1. B3 AlP: r²SCAN average static dielectric constant 9.5, mean polar phonon frequency 62 meV, mean phonon frequency 38 meV [experiment: static permittivity 9.8 (zincblende)]